Calculated properties

According to r²SCAN, In_Cd-doped wurtzite CdSe (P63mc, 2.78% of Cd sites, 4.9×10²⁰ cm⁻³) (periodic array of neutral dopants, at the undoped r2SCAN+rVV10 lattice, no spin-orbit coupling) (remark: not checked against measurements) has a Fermi-surface band velocity as a fraction of the undoped band's, corrected for folding by the dopant superlattice of 0.94, an unfolded spectral weight at the Fermi level of 79 %, an In contribution to the band at the Fermi level of 14 % and a Fermi-surface band character from the original atom on the dopant site, before substitution of 1.3 %.
According to RPBE ΔSCF on r2SCAN+rVV10 geometries, a surface Cu atom (bonded to 9 Cu, and to Ga of the adsorbate; level with the adsorbate-free surface's top heavy atom; one of 2 alike) beside reacted GaI3 (split into GaI (on Cu) and 2 × I (on Cu)) on clean Cu(111) (coverage 1.14 per nm²) (remark: its lab check passed, but had no case like this; other products may be lower) has a Cu 2p3/2 core-level binding energy (CLBE, Fermi-level reference, aligned to one measured peak) of 932.95 eV and a Cu 2p3/2 binding energy shift relative to the substrate peak of 0.14 eV.
According to HSE06, Ca on Ga's site in β-Ga2O3 in C2/m (charge +1, spin 1, on the Ga site with 6 O at a mean 2.00 Å, about C1 symmetry, nucleus: O with 2 Ga at 1.88 Å and 1 Ca at 2.24 Å, 3.45 Å from the atom with the most spin) has a l = 1 component of the spin population in the atom's PAW sphere of 0.479 electrons.
According to DD-r2SCAN, a Zn_Hf center in ordered Hf₀.₅Zr₀.₅O₂ in No. 7 (net spin 0 μB at charge 0 and 1 μB at charge -1) (remark: a lower electronic state was found; one charge is never the lowest (negative U); such values missed their lab check) has an E(q = 0, R_eq of q = -1) − E(q = 0, R_eq of q = 0) of 2.87 eV and an E(q = -1, R_eq of q = 0) − E(q = -1, R_eq of q = -1) of 4.33 eV.
At the r2SCAN on HSE06 geometries level, the F_O–Mg_Ti pair in rutile TiO₂ (charge 0, spin 1/2, about C1 symmetry, nucleus: O with 3 Ti at 1.92 to 2.05 Å, 2.77 Å from the atom with the most spin, mean of 2 alike) (remark: this charge is never the stable one; in a test radical the isotropic part was over 25% off the all-electron value) shows a ¹⁷O isotropic hyperfine coupling constant of -4.28 MHz and an A_dip(¹⁷O) (A∥ = A_iso + 2A_dip) of -4.27 MHz.
At the r2SCAN+rVV10 level, Mg-Zr co-doped wurtzite GaN with 8.33% Mg and 8.33% Zr on the cation sites ((0001) film at +2% biaxial strain, one quasi-random Ga40Mg4Zr4N48 cell, lowest unconstrained path found for polarization reversal in 48 formula units) (remark: not checked against measurements) shows a ferroelectric switching energy barrier of 93.7 meV per formula unit.
At the r2SCAN+rVV10 level, the etch step *GaCl + HCl(g) → *GaCl-Cl + H (on 1 Sb) (HCl splitting its H-Cl bond; once the site has reacted with 1 HCl) on clean GaSb(110) surface (1.58 nm² cell) (remark: the saddle covers only a later part of the step) shows a change in outward dipole moment per cell from the initial surface to the transition state of -0.03 e Å.
At the HSE06-D3(BJ)//r2SCAN+rVV10 level, the etch step H2O2(g) → H2O (near the surface, with no covalent bond to it) + O (on a further Si), with the surface's Si-Si parted, and Si-H formed (the first reaction of H2O2 near the Si-Si back bond of (*Si)3Si(OH)) on slab of Si(111) whose top-layer atoms are each capped with one H (1.15 nm² cell) (remark: its k-points omit Γ, so the gap may be too wide) shows a calculated thin-slab bandgap (before the etch step, surface states included) of 1.84 eV, a pre-reaction highest occupied energy level of the slab with respect to vacuum of -5.22 eV, a lowest unoccupied level of the slab relative to the vacuum level before reaction of -3.37 eV, a calculated HOMO–LUMO gap of the thin slab at the transition state, including surface states of 0.66 eV and a calculated post-reaction thin-slab bandgap (products adsorbed, surface states included) of 1.83 eV.
According to r2SCAN+rVV10, tetragonal (P42/nmc) ZrO₂ co-doped with 6.25 at.% Mg and 12.5 at.% Ta (cation basis) (stress-free, one quasi-random Zr26Ta4Mg2O64 cell) has a crystal density of 6.496 g/cm^3 and an effective frequency of the polar lattice vibrations of 214 cm^-1.
At the harmonic transition-state theory on rev-vdW-DF2 level, Al(CH₃)₃* dissociation to Al(CH₃)₂* + CH₃* on Rh(111) with 1.9 acac/nm² preadsorbed (1.57 nm² cell, acac: acetylacetonate) (remark: this method missed its lab check on clean surfaces' barriers; an adsorbed state may be short-lived; may be too fast, as any rise to the separated fragments isn't counted) shows a log10 k_fwd (s⁻¹) at 200 °C of 12.0, a log10 k_fwd (s⁻¹) at 300 °C of 12.2 and a log10 k_fwd (s⁻¹) at 400 °C of 12.2.
According to r2SCAN+rVV10//rev-vdW-DF2, SiH₃SiH₂SiH₂ adsorbed at 5.7 Cl nm⁻² precoverage on the Ni-terminated δ-Ni₂Si(100) surface (axes b<a<c) (1.05 nm² cell) (remark: the same calculation in rev-vdW-DF2 missed its lab check on clean surfaces; an adsorbate has partly split) has a formation energy referenced to gas-phase SiH₄ and H₂ of -1.89 eV and a coverage-induced change in adsorption energy from the clean surface (positive if weaker) of 2.26 eV.
At the HSE06 level, Al substituting for Si near the Si₃N₄/Al₀.₂₅Ga₀.₇₅N interfaces on both polar faces (1.7 Å into the amorphous Si3N4 from interface 1, the metal face, (0001), of Al0.25Ga0.75N against Si3N4, at a site bonded to 4 N) (remark: one site in one model) shows a net spin magnetic moment in charge state 0 of 1 μ_B, a shortest bond distance from the Al atom, to a neighbouring N, charge state 0 of 1.828 Å, an IAO charge of the Al atom, charge state 0 of 1.11 e and a Hirshfeld spin on the main spin-bearing atom, N, q = 0 of 0.54 μ_B.
At the r²SCAN level, a Cdᵢ center in V₂N in No. 162 shows a Bader charge on Cd of -0.85 e, a magnetic moment on the Cd atom of 0 μ_B, a V_rel of 22.9 Å^3 and a shortest Cd-V interatomic distance of 2.35 Å.
At the PBEsol on r2SCAN+rVV10 geometries level, Sr/Zr co-doped CaTiO₃ perovskite (2 Sr replacing Ca and 2 Zr replacing Ti per 8 f.u.) (one quasi-random cell, stress-free, space group Cc, pseudocubic axes a ≤ b ≤ c) (remark: not checked against measurements) shows a mean O Born charge Z* parallel to a of -2.94 e, a mean Born effective charge Z*_bb of O of -2.94 e and a Born effective charge along c averaged over all O ions of -2.73 e.
According to r2SCAN+rVV10 with PBEsol's Born charges and ε∞, Y/P co-substituted anatase TiO₂ with 1 Y and 1 P on the Ti sublattice per 16 f.u. (lowest arrangement found, stress-free, space group Pm, the ideal anatase cell's axes a ≤ b, single domain at 0 K and fixed strain) (remark: this method missed its lab check; the cell is polar, so this may be a frozen ferroelectric's response) has an effective dielectric constant along the a axis over a ±1 MV/cm field range of 60.7, a P_a(1 MV/cm) − P_a(0) of 5.29 μC cm⁻² and a stored energy density ∫E dP from 0 to 1 MV/cm along a of 2.28 J/cm³.
At the r2SCAN-D4//ωB97X-D3(BJ) level, gaseous Fe(acac)3 (name: tris(acetylacetonato)iron) (remark: not checked against measurements) shows an EA_vert of 1.37 eV and an anion vertical detachment energy of 1.90 eV.
According to PBEsol ΔSCF on r2SCAN geometries, the Ga_Zr–Si_Zr pair in monoclinic ZrO₂ (charge -1, atom: O with 1 Si at 1.66 Å, 1 Ga at 2.03 Å and 1 Zr at 2.15 Å, 1.7 Å from the defect) (remark: such values missed their lab check) has an O 1s XPS chemical shift vs. the equivalent site in the defect-free crystal of 0.66 eV and an O 1s core-level binding energy shift relative to the average over O sites in the perfect crystal of 0.44 eV.
At the ωB97M-V on a saddle from the learned potential OrbMol-v2 level, the gas-phase reaction Si(CH3)2(N(CH3)2)2 + Si(OH)3(Si(OH)3) → Si(CH3)2(N(CH3)2)(Si(OH)3) + Si(OH)3(N(CH3)2) (second reactant: a molecular model of an oxygen vacancy, which is an Si-Si bond; surface modeled: silica) (remark: not checked against measurements; DFT didn't confirm this saddle) shows a relative electronic energy ΔE of the singlet TS (separated reactants as zero) of 111.4 kJ mol⁻¹.
At the r²SCAN level, Ge on Al's site next to S on N's site in wurtzite AlN in P63mc (charge 0, atom: Al with 3 N at 1.85 to 1.86 Å and 1 S at 2.25 Å, 2.2 Å from the defect) shows a QTAIM atomic charge of Al in the ground state of 2.40 e and a shift in the QTAIM atomic charge of Al from its value in the defect-free crystal of -0.01 e.
According to r2SCAN+rVV10, Br/Mo(211) with 4.1 Br atoms nm⁻² adsorbed on the originally clean surface (0.97 nm² cell) (remark: r2SCAN+rVV10's magnetism here may be an artefact) has a mean net atomic charge (Bader) of added Br with 2 Mo neighbours of -0.55 e and a r(Br-Mo), average bond length for added Br atoms bonded to 2 Mo of 2.596 Å.
At the r2SCAN+rVV10 level, the reaction Ta-N + NH3 → Ta-NH2 + H-N of one molecule with one Ta-N bond in glassy Ta₃N₅ (at one 2.06 Å bond picked as typical, with the attacked Ta bonded to 5 N, and the leaving N to 4 Ta at angles of 100°, 112° and 134° to the bond, at the transition state) (remark: a learned potential made the glass; other bonds change too; the attacked bond doesn't fully break) shows a net charge on the attacked Ta by Bader partitioning of 2.61 e, a net atomic charge of the leaving N from Bader analysis of -1.63 e, a Bader charge of the nitrogen from the molecule of -1.42 e and a Bader effective charge of the H atom that undergoes transfer of 0.46 e.
According to r2SCAN ΔSCF, the Va_O–Va_O pair in quartz-type GeO₂ (charge 0, atom: Ge with 3 O at 1.77 Å and 1 Ge at 2.49 Å, 1.5 Å from the defect) (remark: such values missed their lab check) has a Ge 2p core-level shift relative to the perfect crystal of -0.30 eV, an initial-state Ge 2p binding-energy shift with respect to the pristine crystal of 0.15 eV and a screening contribution to the Ge 2p binding-energy shift with respect to the pristine crystal of -0.45 eV.
At the RPBE ΔSCF on r2SCAN+rVV10 geometries level, a C atom (in a molecule with no bond to the surface; bonded to 3 H and Al; one of 2 alike) of intact adsorbed AlMe2(OiPr) on Ru(0001) with 1 ML of H in fcc sites (coverage 0.99 per nm²) (remark: its lab check passed, but had no case like this; at best metastable, as a reacted form is lower) shows a C 1s core-level binding energy (CLBE, Fermi-level reference, aligned to one measured peak) of 283.03 eV.
According to r2SCAN+rVV10//rev-vdW-DF2, Ir(MeCp) adsorbed on Ir(111) precovered with 3.7 N per nm² (1.61 nm² cell) (remark: the same calculation in rev-vdW-DF2 missed its lab check on clean surfaces; the clean surface's cell may differ in width) has a coverage-induced change in adsorption energy from the clean surface (positive if weaker) of 0.06 eV.